ErMn2Si2 in I4/mmm was studied in r2SCAN, where its cell volume per atom equals 15.5 Å3/atom. Within r2SCAN, Ba2Cu4Sb3As in P-4m2 is found to have a cell volume per atom of 22.8 Å3/atom.